Task: estimate the r2SCAN + Boltzmann transport with a constant relaxation time result for NbO [Pm-3m] (at the r2SCAN equilibrium geometry) (remark: this method missed its lab check on Hall coefficients for a constant mean free path; the mean Hall coefficient's sign depends on the scattering that is assumed).
Answer: ordinary low-field Hall coefficient R<sub>H</sub> at 295 K (negative for electrons) 0.151 ×10⁻¹⁰ m³/C

Q: What does r²SCAN give for an O atom (bonded to 1 In, 1 Ga and 2 Zn; 2.41 Å from the defect) at interstitial H (charge -1; as H on metal; nearest metals Ga at 1.7 Å, In at 1.9 Å, Zn at 2.2 Å, Ga at 3.0 Å and In at 3.4 Å) in amorphous InGaZnO_x (In/Ga/Zn molar ratio 3/1/2) (remark: such values missed their lab check; a learned potential made the glass; the structure isn't a minimum in HSE06; usually not the lowest form at this charge; the sign means little, as η is near 1)?
A: The nuclear quadrupole coupling constant C_Q of ¹⁷O is -2.29 MHz and the quadrupolar asymmetry parameter η<sub>Q</sub> is 0.97.

Task: estimate the r2SCAN with HSE06 band edges result for nitrogen on the oxygen site in α-TeO<sub>2</sub> (growth conditions chosen to minimise the dopant's formation energy, chemical potentials of -1.03 eV (N) and -1.58 eV (O) referenced to the elements) (remark: an unsure finite-size correction; not checked against measurements).
Answer: E<sub>form</sub> at the VBM (q = +5) -2.72 eV

Q: What does PBE0-D3(BJ)//ωB97X-D3(BJ) give for gaseous Zr(NEt2)4 (name: tetrakis(diethylamido)zirconium) (remark: not checked against measurements; more diffuse functions might bind the anion more; the ion is at best metastable)?
A: The adiabatic electron affinity (AEA) is -0.33 eV and the first VDE of the corresponding monoanion is 0.04 eV.